First-principles data

Within r²SCAN with HSE06 band edges, Va(Bi) in BiB₃O₆ (bismuth triborate) (Pca2₁) (remark: further charges may be stable) is found to have a spectral width of the emission at T = 300 K (e⁻ capture, initial q = -2) of 0.85 eV.
Ba(Rb) in Rb₂PtCl₆ (rubidium hexachloroplatinate) (Fm-3m) was studied in r²SCAN+rVV10 with HSE06 band edges (remark: further charges may be stable), where its FWHM at 300 K of the luminescence from hole capture by a centre of charge 0 equals 0.53 eV.
Within r²SCAN with HSE06 band edges, P(Si) in kesterite Ag₂ZnSiSe₄ is found to have a FWHM at 300 K of the luminescence from hole capture by a centre of charge 0 of 0.34 eV.
Within r²SCAN+rVV10 with HSE06 band edges, interstitial H in 2H-WSe2 (P63/mmc) is found to have a FWHM at 300 K of the luminescence from hole capture by a centre of charge 0 of 0.24 eV.
Within r²SCAN with HSE06 band edges, Bi(Lu) in LuBiO₃ (Pnma) (remark: further charges may be stable) is found to have a spectral width of the emission at T = 300 K (e⁻ capture, initial q = +2) of 0.69 eV.
Va(F) in trirutile lithium hexafluorogermanate (crystallographic site 4f, (x, y, z) = (0.28, 0.28, 0)) was studied in r²SCAN with HSE06 band edges, where its FWHM at 300 K of the luminescence from hole capture by a centre of charge 0 equals 1.00 eV.
Within r²SCAN with HSE06 band edges, N(Se) in CaGa₂Se₄ (calcium selenogallate) (Fddd) (32h position, fractional coordinates 0.0, 0.09, 0.25) (remark: further charges may be stable) is found to have a spectral width of the emission at T = 300 K (e⁻ capture, initial q = 0) of 0.46 eV.
Within r²SCAN with HSE06 band edges, Mg(Y) in Y₂Mo₃O₁₂ (yttrium molybdate) (Pba2) (Wyckoff site 4c, atomic coordinates 0.19, 0.5, 0.47) is found to have a spectral width of the emission at T = 300 K (e⁻ capture, initial q = 0) of 0.75 eV.
Va(C) in MgB₂C₂ (Cmce) (8f site at (0, 0.08, 0.77)) was studied in r²SCAN with HSE06 band edges (remark: further charges may be stable), where its spectral width of the emission at T = 300 K (e⁻ capture, initial q = +2) equals 0.29 eV.
Within r²SCAN with HSE06 band edges, Br on Te's site in marcasite FeTe2 (Pnnm) is found to have a spectral width of the emission at T = 300 K (e⁻ capture, initial q = +1) of 0.19 eV.
Within r²SCAN+rVV10 with HSE06 band edges, Sn(Ga) in Ga₂Te₃ (gallium(III) telluride) (Cc) (site 4a: 0.03 0.25 0.5) is found to have a FWHM at 300 K of the luminescence from hole capture by a centre of charge 0 of 0.28 eV.
Within r²SCAN with HSE06 band edges, Cl(O) in SrCa(CO₃)₂ (Pmc2₁) (2b site (0.5, 0.15, 0.88)) (remark: further charges may be stable) is found to have a FWHM at 300 K of the luminescence from hole capture by a centre of charge 0 of 1.08 eV.